{"compound": "N6Th2TiW", "space_group": "Fm-3m", "method": "DFT-r2SCAN", "enthalpy of formation [eV per atom]": -1.4}
{"compound": "MnO4Ru", "space_group": "I41md", "method": "r2SCANh", "enthalpy of formation [eV per atom]": -1.6}
{"compound": "ThBC", "space_group": "P4122", "method": "DFT-r2SCAN", "net magnetic moment μ [μ_B/atom]": 0.0}
{"compound": "MgSiO2(TeO3)", "space_group": "Pbcn", "method": "r2SCAN+rVV10", "theoretical band gap E_g [eV]": 4.5}
{"compound": "AlPO4-34", "space_group": "R-3", "method": "DFT-r2SCAN", "rigidity modulus [GPa]": 12, "Young's modulus [GPa]": 32, "measured": "AlPO4 (berlinite, P3121): shear modulus = 33 GPa (298 K, isotropic average, constant electric field)"}
{"compound": "Na3AlSiO4(CO3)", "space_group": "P21/m", "method": "DFT-HSE06", "volume [Å³/atom]": 11}
{"compound": "GeN", "space_group": "Pbca", "method": "DFT-r2SCAN", "theoretical minimum direct energy gap [eV]": 1.56}
{"compound": "Na3P3Zn2", "space_group": "Imma", "system": "NSP calculation", "method": "DFT-r2SCAN", "enthalpy of formation [eV per atom]": -0.5}
{"compound": "Co2FeSi", "space_group": "Fm-3m", "system": "(211) surface", "method": "DFT-r2SCAN", "E_surf [J/m2]": 2.7}
{"compound": "Co5Ni", "space_group": "P-62m", "system": "double counting: fixed, bands: r2scan, kelvin: 600", "method": "r2SCAN+DMFT at 600 K with a fixed double counting, paramagnetic", "E_g (DMFT, paramagnetic) [eV]": 0.0, "maximum persistent local magnetic moment along one axis in the paramagnetic state (DMFT) [Bohr magnetons]": 0.70, "maximum instantaneous local moment along a single axis (DMFT) [Bohr magnetons]": 1.57}
{"compound": "AlCCrMn(001) surface", "space_group": "Pmma", "method": "DFT-r2SCAN", "E_surf [J/m2]": 1.8}
{"compound": "Mn5Sn3Zr2", "space_group": "P4/nmm", "method": "DFT-r2SCAN", "remark": "the magnetic order is undecided", "net magnetic moment μ [μ_B/atom]": 0.7}
{"compound": "Mn2Si", "space_group": "F-43m", "method": "DFT-r2SCAN", "maximum local magnetic moment [Bohr magnetons]": 3.33, "net magnetization [T]": 0.04, "magnitude of the spin polarization at the Fermi level [%]": 32, "energy change from FM to the most stable non-FM ordering [meV per magnetic atom]": -390}
{"compound": "CuGa2Mn3", "space_group": "P-3m1", "method": "DFT-r2SCAN", "volume [Å³/atom]": 14}
{"compound": "O4TcTi", "space_group": "P2/c", "method": "r2SCAN+U", "volume [Å³/atom]": 11}
{"compound": "GaSi3", "space_group": "Pmna", "method": "DFT-r2SCAN", "enthalpy of formation [eV per atom]": 0.0}
{"compound": "Rh2Si", "space_group": "Fm-3m", "system": "(331) surface", "method": "DFT-PBEsol", "E_surf [J/m2]": 2.2}
{"compound": "Cr2InNi", "space_group": "C2/m", "method": "DFT-r2SCAN", "theoretical band gap E_g [eV]": 0.0}
{"compound": "RuIr2O7", "space_group": "P42/mnm", "method": "r2SCAN+rVV10", "volume [Å³/atom]": 11}
{"compound": "Co2V5", "space_group": "I4/mmm", "method": "DFT-r2SCAN", "maximum local magnetic moment [Bohr magnetons]": 1.46, "net magnetization [T]": 0.31, "magnitude of the spin polarization at the Fermi level [%]": 51, "energy change from FM to the most stable non-FM ordering [meV per magnetic atom]": 25.5}
{"compound": "CaMo3P", "space_group": "I4/mmm", "method": "DFT-r2SCAN", "net magnetic moment μ [μ_B/atom]": 0.0}
{"compound": "Co2HMnO6", "space_group": "Pmn21", "method": "r2SCAN+rVV10", "rigidity modulus [GPa]": 146, "Young's modulus [GPa]": 362}
{"compound": "CCrNi", "space_group": "C2/m", "method": "DFT-r2SCAN", "enthalpy of formation [eV per atom]": 0.2}
{"compound": "AlCu2Ta", "space_group": "C2/m", "method": "DFT-r2SCAN", "enthalpy of formation [eV per atom]": -0.1}
{"compound": "Al3Mn", "space_group": "Cmcm", "method": "a learned potential, on a structure that the potential relaxed and DFT didn't", "equilibrium volume V_0 from ML force field relaxation only (no DFT relaxation) [Å³/atom]": 14.65, "E_f (MLIP energy and geometry, not DFT-relaxed) [eV per atom]": -0.113, "MLIP energy above competing phases (MLIP-relaxed structure, no DFT relaxation) [meV/atom]": 117, "measured": "Al3Mn (phase not stated): formation enthalpy = -15.3 kcal/mol (298 K)"}
{"compound": "K2P", "space_group": "R-3m", "method": "r2SCAN+rVV10", "theoretical band gap E_g [eV]": 0.4}
{"compound": "F7Na2Os", "space_group": "P21/c", "method": "DFT-r2SCAN", "volume [Å³/atom]": 15}
{"compound": "ClF·HF", "space_group": "P21/m", "method": "DFT-HSE06", "theoretical band gap E_g [eV]": 4.6}
{"compound": "B8Ba", "space_group": "Im-3m", "method": "DFT-r2SCAN", "net magnetic moment μ [μ_B/atom]": 0.0}
{"compound": "Ge2La2Pt", "space_group": "Cmcm", "method": "DFT-r2SCAN", "net magnetic moment μ [μ_B/atom]": 0.0}
{"compound": "B2O6SiSr", "space_group": "P212121", "method": "DFT-r2SCAN", "mass density [g/cm3]": 3.65, "E_coh per atom [eV per atom]": 6.52}
{"compound": "Ge5Nb", "space_group": "P-1", "method": "DFT-r2SCAN", "mass density [g/cm3]": 6.18, "formation energy ΔE_cp relative to the most competing phases [meV/atom]": 112, "E_coh per atom [eV per atom]": 4.36, "density of states at the Fermi level [per eV per atom]": 0.16}